DFT results

Q: What does DFT-r2SCAN give for an unsupported nanowire of diameter 0.93 nm with its axis along [111], made of scandium trialuminide in Pm3̄m, no. 221 (modeled as a periodic Al₂₁Sc₇ cell of 28 atoms)?
A: The share of the bulk's bonds lost in the ideal cut (bonds of up to 3.47 Å) is 31 % and the share of undercoordinated atoms in the ideal cut is 86 %.